formula; space group; case; method; remark; result
bixbyite In2O3; -; indium–oxygen divacancy (VIn–VO), In sublattice position coordinated by 6 O atoms, mean separation 2.19 Å, total spin magnetization 1 μB (charge state +2), 0 μB (charge state +1); HISS + one-dimensional multiphonon theory with HSE06 coupling; "one charge is never the lowest (negative U); other routes probably dominate; such values missed their lab check badly, and real capture can be far faster"; electron capture cross-section σ_n at 300 K via direct multiphonon emission, defect charge q = +2 before capture 5.8e-17 cm²
ZnTe; F-43m; interstitial H, net spin 0 μB at charge +1 and 1 μB at charge 0; r2SCAN + one-dimensional multiphonon theory with HSE06 coupling; "one charge is never the lowest (negative U); other routes probably dominate; such values missed their lab check badly, and real capture can be far faster"; hole trapping cross-section at 300 K, direct multiphonon mechanism, trap charge 0 before capture 5e-20 cm²
diamond cubic Si; Fd-3m; Te on Si's site next to interstitial C, net spin 0 μB at charge +2 and 1 μB at charge +1; HISS + one-dimensional multiphonon theory with HSE06 coupling; "the carrier changes its orbital on the way; such values missed their lab check badly, and real capture can be far faster"; hole trapping cross-section at 300 K, direct multiphonon mechanism, trap charge +1 before capture 6e-20 cm²
InGaZnO4; No. 10; defect pair of nitrogen at the oxygen position and tin at the indium position (NO–SnIn), cation-ordered cell, In site with 6 O neighbours (mean In–O 2.19 Å), O site with 1 Ga + 3 In neighbours (mean 2.15 Å), total moment 1 μB at q = +3 and 2 μB at q = +2, metastable configuration at q = +2; DD-r2SCAN + one-dimensional multiphonon theory with HSE06 coupling; "it has rearranged away from the named sites; one charge is never the lowest (negative U); the pair isn't bound at some charges; one vibration describes it poorly; from an extrapolated curve; near or past the s-wave limit, so it only shows fast capture; such values missed their lab check badly, and real capture can be far faster"; electron capture cross-section σ_n at 300 K via direct multiphonon emission, defect charge q = +3 before capture 3e-12 cm²